Simulation summary

Task: estimate the LDA result for NiPt₂Si₃ (R3m) (ε_biax = -2% in the (11-20) plane).
Answer: density of states N(E) averaged over approximately EF ± 0.2 eV 0.408 states/eV per atom

Q: What does GGA-PBEsol give for D022 Pd₃V?
A: The density of states N(E) averaged over approximately EF ± 0.2 eV is 0.834 states/eV per atom, the mean magnitude of the group velocity on the Fermi surface is 2.910 10⁵ m/s, the spin polarization around the Fermi energy is 20.20 % and the largest atomic spin magnetic moment is 0.337 μB.